compound	space group	system	functional	remark	result
oxidation of the Ge–H bond in the SiGe cluster model GeH(SiH3)2–H by HO2⁻ in water	-	3 further explicit waters, etchant at 1 mol/L	r²SCAN-D4/SMD//B3LYP-D4	this method missed its lab check	ΔG(separated reactants → reactant complex) at 25 °C 19.5 kJ mol⁻¹; G(product complex) − G(separated reactants) at 25 °C -332.8 kJ mol⁻¹
SiF2 adsorbed on Mo(110)	-	-	rev-vdW-DF2	-	nearest surface Mo distance from adsorbate Si 2.45 angstrom; nearest surface Mo distance from adsorbate F 2.44 angstrom; maximum F–Si bond distance in the adsorbate 1.69 angstrom
a single Rh adatom at a B step (with a triangular microfacet), with Ni in every second site of its edge, of Rh(111)	-	-	PBEsol	functionals disagree on its spin; the added element's arrangement is assumed	E_step − E_terrace (adatom at the lower step edge) -0.970 eV
V_O near an interface of HfO2/SiO2/Si(001)	-	3.5 Å into the amorphous HfO2 from interface 2, the first interface of SiO2 with HfO2, at a site bonded to 3 Hf, Fermi level at the VBM of Si, against O2 molecules	HISS	one site in one model; not checked against measurements	defect formation energy E_f for q = 0 6.88 eV
Mo vacancy in a stack of amorphous Al2O3 between Mo(110) electrodes	-	interface 1, first electrode layer from the oxide, 3 aluminum and 10 molybdenum neighbours, N = 8.9×10¹³ cm⁻²	HSE06	one site in one model; the defect moves or rebonds away from this site; includes a wider rearrangement of the stack; a hybrid's energy for a metal is a doubtful reference; not checked against measurements	formation energy at the electrode's Fermi level (against bcc Mo) 1.20 eV
amorphous Al2O3 film surface with an areal OH density of 7.2/nm²	-	reaction O-H* + WF6 → O-WF5* + HF at a full inhibitor layer of aniline (bound by aniline + OH* → C6H6N* + H2O; 4.5 per nm²), supercell area 1.11 nm², p_gas = 10 Pa	transition-state theory on rev-vdW-DF2//r²SCAN+rVV10	not checked against measurements; a higher saddle may lie on the way; an unconfirmed saddle; one patch of a glass that a learned potential made; the slab has a lower form; with estimated vibrations	log10[k(400 °C)/s⁻¹] for the adsorbed precursor state reacting -9.2
anatase TiO2	-	(112) film at +0.5% biaxial strain, space group C2/c	PBEsol	not checked against measurements	elastic strain energy relative to the stress-free state 1.3 meV per formula unit; mean in-plane stress σ_∥ (tension positive) 1.1 GPa
2H-MoSe2	P63/mmc	interstitial F	HSE06	a lower state may be missing; this method missed its lab check	highest stable charge q 0.00 e; q_min (lowest stable charge state) -1 e
gaseous Ge(vinyl)3	-	name: trivinylgermanium	PBE0-D3(BJ)//ωB97X-D3(BJ)	not checked against measurements	IE_v 6.85 eV; adiabatic ionization energy (AIE) 6.13 eV; VEA 0.96 eV; adiabatic electron affinity (AEA) 1.53 eV; negative-ion vertical detachment energy 2.12 eV
gaseous RuBr2(CO)4	-	name: dibromotetracarbonylruthenium	ωB97M-V//ωB97X-D3(BJ)	not checked against measurements	IE_v 9.19 eV; adiabatic ionization energy (AIE) 8.62 eV; VEA 0.78 eV; adiabatic EA with the anion optimized to a complex of weakly interacting fragments 1.69 eV; vertical photodetachment energy of the anion (loosely associated fragments) 3.22 eV
Ge	-	substitutional C next to O at an interstitial site, at the measured lattice, charge 0, atom: O with 2 Ge at 1.77 to 1.80 Å, part of the defect	HSE06 ΔSCF on r²SCAN geometries	such values missed their lab check; one k-point can split like atoms by about 0.3 eV	O 1s BE shift referenced to the O_i defect with charge 0 0.10 eV
m-HfO2 (-101) slab in vacuum (P21/c, 3 cation layers)	-	bare surfaces	HSE06 on r²SCAN+rVV10 geometries	not checked against measurements; the film left that phase as it relaxed, and what it became depends on the search	slab energy in excess of the bulk crystal divided by the total area of both surfaces 1.283 J/m2; E_rel (reference: bulk monoclinic P21/c) 926.2 meV per cation; absolute electrostatic potential energy difference between the vacuum regions on either side of the slab 0.00 eV
amorphous In-Zn mixed oxide with a molar In-to-Zn ratio of 1:3	-	In atom (neighbours O at 2.03, 2.10, 2.13, 2.21 and 2.32 Å; nearest metal Zn at 2.90 Å; 2.37 Å from the defect) at an O vacancy (charge +1; the missing O was bonded to 1 In and 3 Zn; nearest metals Zn at 2.0 Å, Zn at 2.2 Å, In at 2.4 Å, Zn at 2.8 Å and Zn at 3.4 Å)	HSE06 on r²SCAN geometries	not checked against measurements; a learned potential made the glass; it may ionize in a larger cell; this method's Ga and In couplings were 30 to 70% too small in two measured radicals; the isotropic part lacks core polarization; this form is never the stable one in HSE06	isotropic hyperfine interaction with the indium-115 nucleus 123 MHz; A_min(¹¹⁵In) (hyperfine principal value of smallest magnitude) 115 MHz; middle eigenvalue of the In-115 hyperfine matrix (ordered by magnitude) 116 MHz; ¹¹⁵In hyperfine coupling tensor principal component (largest in magnitude) 136 MHz
gas-phase ligand-exchange reaction HfCl4 + SiH(CH3)3 → HfHCl3 + SiCl(CH3)3	-	-	CCSD(T)//ωB97X-D3(BJ)	not checked against measurements	298 K reaction enthalpy 87.7 kJ mol⁻¹
trivalent Si center back-bonded to two Si atoms and one O atom near the Si(001)/Al2O3 interface	-	0.6 Å into the Si from interface 1, the upper (001) face of Si against Al2O3, total charge +1, reaction: Si-H + H on an anion → bare Si + H2	r²SCAN + harmonic transition-state theory	one path at one site in one model; only H's modes are counted; no tunnelling; the same calculation in HSE06 missed its lab check	ratio of forward rate constants for H and D, k_f(H)/k_f(D), at 125 °C 2.8; ratio of forward rate constants for H and D, k_f(H)/k_f(D), at 400 °C 1.8
Si(001)-(2×1) slab with the remaining surface sites passivated by hydrogen	-	band of the bend of SiH bonded to Cl and two Si (mixed with the wag of SiH2 bonded to two Si; the lower in wavenumber of 2 such; one mode per cell) at the reacting site before the step Cl* + H* → HCl(g) (with both atoms from the first of two neighbouring top atoms that aren't dimerised (SiH-Cl and SiH-H); each site atom also has an outer H), A_cell = 2.4 nm²	PBEsol	not checked against measurements	integrated IR absorption intensity per cell, polarised along the surface normal 0.0 km/mol